compound	case	functional	remark	result
Zr–O bond rupture upon HF₂⁻ attack on the Zr-silicate model compound ZrF₃-OSi(OH)₃ in aqueous media	plus 3 explicit H2O, etchant conc. 1 M, route beginning with attachment of the incoming group to the metal	ωB97M-V/SMD//B3LYP-D4	this method missed its lab check; includes the metal's uptake of water; the metal may hold too few waters; forms with a further bridge, which can be much lower, were left out	Gibbs energy of the reactant complex relative to the separated reactants (25 °C) -88.9 kJ/mol; Gibbs energy of the first transition state relative to the separated reactants (Zr-F forms and H transfer, 25 °C) -56.3 kJ/mol; Gibbs energy of the first intermediate relative to the separated reactants (with the bond whole and a new group other than water on the metal, 25 °C) -103.4 kJ/mol; Gibbs energy of the second transition state relative to the separated reactants (Zr-F forms and H transfer, 25 °C) -68.3 kJ/mol; Gibbs energy of the second intermediate relative to the separated reactants (with the bond whole and a new group other than water on the metal, 25 °C) -111.2 kJ/mol; Gibbs energy of the third intermediate relative to the separated reactants (with the bond whole and a new group other than water on the metal, 25 °C) -121.6 kJ/mol
aqueous cleavage of the Ge-Ge bond of GeH2-Ge on an edge of a ten-atom cage cut from germanium and capped with H, as on a (100) face (a cluster model of germanium) by HF2⁻	extra explicit H2O: 3, etchant: 1 mol/L, pathway: direct, no adduct	r2SCAN-D4/SMD//B3LYP-D4	this method missed its lab check	Gibbs energy of the reactant complex relative to the separated reactants (25 °C) 23.9 kJ/mol; Gibbs energy of the intermediate relative to the separated reactants (with the bond broken and a new group on the center, 25 °C) 125.3 kJ/mol; Gibbs energy of the second transition state relative to the separated reactants (H transfer, 25 °C) 127.9 kJ/mol; Gibbs energy of the product complex relative to the separated reactants (25 °C) 45.2 kJ/mol
the aqueous cleavage of the Si-O bond of Si(OH)2-O in the ring Si(OH)2O(SiH2O)3 (a cluster model of SiO2) by H2F3⁻	3 further explicit waters, etchant at 1 mol/L, associative path	ωB97M-V/SMD//B3LYP-D4	this method missed its lab check	Gibbs energy of the reactant complex relative to the separated reactants (25 °C) 17.3 kJ/mol; Gibbs energy of the first transition state relative to the separated reactants (Si-F forms and H transfer, 25 °C) 36.9 kJ/mol; Gibbs energy of the intermediate relative to the separated reactants (adduct, 25 °C) 33.4 kJ/mol; Gibbs energy of the second transition state relative to the separated reactants (Si-O breaks and H transfer, 25 °C) 38.6 kJ/mol; Gibbs energy of the product complex relative to the separated reactants (25 °C) 4.9 kJ/mol
the aqueous cleavage of the Al-O bond of AlCl2(H2O)-OAl(OH)2(H2O) (a cluster model of Al2O3) by HF2⁻	3 further explicit waters, etchant at 1 mol/L, a path on which the metal first binds the new group	ωB97M-V/SMD//B3LYP-D4	this method missed its lab check; includes the metal's uptake of water; the metal may hold too few waters; forms with a further bridge, which can be much lower, were left out	Gibbs energy of the reactant complex relative to the separated reactants (25 °C) -35.3 kJ/mol; Gibbs energy of the first transition state relative to the separated reactants (Al-F forms and H transfer, 25 °C) -12.0 kJ/mol; Gibbs energy of the first intermediate relative to the separated reactants (with the bond whole and a new group other than water on the metal, 25 °C) -67.9 kJ/mol; Gibbs energy of the second transition state relative to the separated reactants (Al-F forms and H transfer, 25 °C) -34.0 kJ/mol; Gibbs energy of the second intermediate relative to the separated reactants (with the bond whole and a new group other than water on the metal, 25 °C) -86.9 kJ/mol; Gibbs energy of the third transition state relative to the separated reactants (Al-O breaks, 25 °C) -50.0 kJ/mol
aqueous-phase hydrolysis of the In-As linkage by water in the In(OH)₂(H₂O)-AsH₂ cluster representing InAs	hydrolytic cleavage in neat water with 3 additional explicit waters	PBE0-D3(BJ)/SMD//B3LYP-D4	this method missed its lab check; includes the metal's uptake of water; the metal may hold too few waters	Gibbs energy of the reactant complex relative to the separated reactants (25 °C) -9.8 kJ/mol
H₃PO₄-promoted aqueous-phase hydrolysis of the Si-Ge linkage in the SiH₃-GeH₃ cluster representing SiGe	extra explicit H2O: 3, etchant: 1 mol/L, pathway: direct, no adduct	ωB97M-V/C-PCM//B3LYP-D4	this method missed its lab check	Gibbs energy of the reactant complex relative to the separated reactants (25 °C) 35.6 kJ/mol; Gibbs energy of the first transition state relative to the separated reactants (Si-O forms, Si-Ge breaks and H transfer, 25 °C) 127.9 kJ/mol; Gibbs energy of the intermediate relative to the separated reactants (with the bond broken and a new group on the center, 25 °C) 113.9 kJ/mol; Gibbs energy of the product complex relative to the separated reactants (25 °C) -23.7 kJ/mol
the aqueous cleavage of the Si-Ge bond of Si(OH)-Ge at a corner of a ten-atom cage cut from silicon and capped with H, as on a (111) face, with Si elsewhere (a cluster model of SiGe) by HF2⁻	3 further explicit waters, etchant at 1 mol/L, associative path	r2SCAN-D4/SMD//B3LYP-D4	this method missed its lab check	Gibbs energy of the reactant complex relative to the separated reactants (25 °C) 11.2 kJ/mol; Gibbs energy of the first transition state relative to the separated reactants (Si-F forms, 25 °C) 43.1 kJ/mol; Gibbs energy of the first intermediate relative to the separated reactants (adduct, 25 °C) 29.4 kJ/mol; Gibbs energy of the second intermediate relative to the separated reactants (with the bond broken and a new group on the center, 25 °C) 36.0 kJ/mol; Gibbs energy of the third transition state relative to the separated reactants (H transfer, 25 °C) 35.6 kJ/mol; Gibbs energy of the product complex relative to the separated reactants (25 °C) -34.4 kJ/mol
aqueous cleavage of the Ge-Ge bond of GeH-Ge at a corner of a ten-atom cage cut from germanium and capped with H, as on a (111) face (a cluster model of germanium) by F⁻	extra explicit H2O: 3, etchant: 1 mol/L, pathway: direct, no adduct	ωB97M-V/C-PCM//B3LYP-D4	this method missed its lab check	Gibbs energy of the reactant complex relative to the separated reactants (25 °C) 47.7 kJ/mol; Gibbs energy of the intermediate relative to the separated reactants (with the bond broken and a new group on the center, 25 °C) 127.4 kJ/mol; Gibbs energy of the second transition state relative to the separated reactants (Ge-O forms and H transfer, 25 °C) 149.5 kJ/mol; Gibbs energy of the product complex relative to the separated reactants (25 °C) 83.6 kJ/mol
In–P bond cleavage in In(OH)₂(H₂O)-PH₂ (a cluster model of InP) by OH⁻ in aqueous solution	hydrolysis in 1 M etchant with 4 extra explicit solvent waters	ωB97M-V/C-PCM//B3LYP-D4	this method missed its lab check; includes the metal's uptake of water; the metal may hold too few waters	Gibbs energy of the reactant complex relative to the separated reactants (25 °C) -62.0 kJ/mol; Gibbs energy of the first transition state relative to the separated reactants (In-P breaks, 25 °C) 40.6 kJ/mol; Gibbs energy of the intermediate relative to the separated reactants (with the bond broken and no new group other than water on the metal, 25 °C) 35.8 kJ/mol; Gibbs energy of the second transition state relative to the separated reactants (H transfer, 25 °C) 41.3 kJ/mol; Gibbs energy of the product complex relative to the separated reactants (25 °C) -22.5 kJ/mol
H₃O⁺-assisted hydrolysis of Si(OH)₂F–OSi(OH)₃ (a cluster mimicking SiO₂) at the Si–O bond in water	no added explicit waters, c(etchant) = 1 mol dm⁻³, via an associative pathway	r2SCAN-D4/SMD//B3LYP-D4	this method missed its lab check; with so few waters the separated reactants lie too high, so the etchant seems too reactive	Gibbs energy of the reactant complex relative to the separated reactants (25 °C) -13.6 kJ/mol; Gibbs energy of the first transition state relative to the separated reactants (Si-O forms and H transfer, 25 °C) 85.9 kJ/mol; Gibbs energy of the intermediate relative to the separated reactants (adduct, 25 °C) 56.8 kJ/mol; Gibbs energy of the second transition state relative to the separated reactants (Si-O breaks and H transfer, 25 °C) 69.7 kJ/mol; Gibbs energy of the product complex relative to the separated reactants (25 °C) 35.0 kJ/mol
Si–Ge bond cleavage in SiH₂(GeH₃)-GeH₃ (a cluster model of SiGe) by HF₂⁻ in aqueous solution	microsolvated by 6 extra waters, 1 mol/L etchant, associative route	r2SCAN-D4/SMD//B3LYP-D4	this method missed its lab check	Gibbs energy of the reactant complex relative to the separated reactants (25 °C) 32.0 kJ/mol; Gibbs energy of the first transition state relative to the separated reactants (Si-F forms, 25 °C) 66.5 kJ/mol; Gibbs energy of the first intermediate relative to the separated reactants (adduct, 25 °C) 61.0 kJ/mol; Gibbs energy of the second intermediate relative to the separated reactants (with the bond broken and a new group on the center, 25 °C) 89.4 kJ/mol; Gibbs energy of the third intermediate relative to the separated reactants (with the bond broken and a new group on the center, 25 °C) 84.0 kJ/mol; Gibbs energy of the product complex relative to the separated reactants (25 °C) -27.4 kJ/mol
the aqueous cleavage of the Ge-Ge bond of Ge(GeH3)(OH)2-GeH3 (a cluster model of germanium) by F⁻	2 further explicit waters, etchant at 1 mol/L, associative path	r2SCAN-D4/SMD//B3LYP-D4	this method missed its lab check	Gibbs energy of the reactant complex relative to the separated reactants (25 °C) 5.4 kJ/mol; Gibbs energy of the first transition state relative to the separated reactants (Ge-F forms, 25 °C) 32.4 kJ/mol; Gibbs energy of the first intermediate relative to the separated reactants (adduct, 25 °C) 27.4 kJ/mol; Gibbs energy of the second transition state relative to the separated reactants (Ge-Ge breaks, 25 °C) 84.3 kJ/mol; Gibbs energy of the second intermediate relative to the separated reactants (with the bond broken and a new group on the center, 25 °C) 73.8 kJ/mol; Gibbs energy of the third transition state relative to the separated reactants (H transfer, 25 °C) 86.7 kJ/mol
H₃PO₄-mediated Ge–O bond scission in the SiGe model cluster GeH(SiH₃)₂-OH in water	microsolvated by 3 extra waters, 1 mol/L etchant, associative route	ωB97M-V/SMD//B3LYP-D4	this method missed its lab check	Gibbs energy of the reactant complex relative to the separated reactants (25 °C) 16.6 kJ/mol; Gibbs energy of the first transition state relative to the separated reactants (Ge-O forms and H transfer, 25 °C) 40.9 kJ/mol; Gibbs energy of the intermediate relative to the separated reactants (adduct, 25 °C) 7.1 kJ/mol; Gibbs energy of the product complex relative to the separated reactants (25 °C) -1.4 kJ/mol
the aqueous cleavage of the Si-Br bond of Si(SiH3)3-Br (a cluster model of silicon after a halogen's etch) by acid hydrolysis with H3O⁺	4 further explicit waters, etchant at 1 mol/L, associative path	ωB97M-V/SMD//B3LYP-D4	this method missed its lab check; probably too high, as the hydronium must stay beside the bond	Gibbs energy of the reactant complex relative to the separated reactants (25 °C) 31.0 kJ/mol; Gibbs energy of the intermediate relative to the separated reactants (adduct, 25 °C) 35.5 kJ/mol; Gibbs energy of the product complex relative to the separated reactants (25 °C) 46.4 kJ/mol
H₃PO₄-promoted aqueous-phase hydrolysis of the Si-O linkage in the Si(OSiH₃)(OH)₂-OH cluster representing SiO₂	microsolvated by 3 extra waters, 1 mol/L etchant, associative route	LC-ωPBE-D3(BJ)/SMD//B3LYP-D4	this method missed its lab check	Gibbs energy of the reactant complex relative to the separated reactants (25 °C) 17.5 kJ/mol; Gibbs energy of the intermediate relative to the separated reactants (adduct, 25 °C) 77.0 kJ/mol; Gibbs energy of the product complex relative to the separated reactants (25 °C) 21.0 kJ/mol
attack of two HF on the Si–O bond of Si(NH₂)₂(OH)–OSiH₃ (SiON cluster model) in water	associative route in 1 M pre-associated etchant with 3 extra explicit solvent waters	PBE0-D3(BJ)/SMD//B3LYP-D4	this method missed its lab check	Gibbs energy of the reactant complex relative to the separated reactants (25 °C) -14.3 kJ/mol; Gibbs energy of the first transition state relative to the separated reactants (Si-F forms and H transfer, 25 °C) 14.0 kJ/mol; Gibbs energy of the first intermediate relative to the separated reactants (adduct, 25 °C) -42.5 kJ/mol; Gibbs energy of the second transition state relative to the separated reactants (2 H transfers, 25 °C) -36.2 kJ/mol; Gibbs energy of the second intermediate relative to the separated reactants (adduct, 25 °C) -69.3 kJ/mol; Gibbs energy of the third transition state relative to the separated reactants (Si-O forms and H transfer, 25 °C) -22.4 kJ/mol